Calculated properties

1. wurtzite AlN in P63mc, Ca on Al's site next to interstitial H, net spin 1 μB at charge -1 and 0 μB at charge -2: HSE06 hybrid DFT (remark: one charge is never the lowest (negative U); the pair isn't bound at some charges; such values missed their lab check) 0 K emission peak width (FWHM) for capture of a CBM electron by the -1 charge state 0.73 eV, PL FWHM (0 K, hole capture, initial charge -2) 0.60 eV
2. diamond cubic silicon in Fd-3m, complex of vanadium at an interstitial site and substitutional gold, net spin 2 μB at charge +2 and 1 μB at charge +1: HSE06 hybrid DFT (remark: may be a broken-symmetry spin state; such values missed their lab check) 0 K emission peak width (FWHM) for capture of a CBM electron by the +2 charge state 0.11 eV